DFT results

compound	system	theory	migration barrier E_m [eV]
diamond-cubic Ge	interstitial chlorine diffusion, path: the lowest for long-range travel, charge +1	r²SCAN	1.68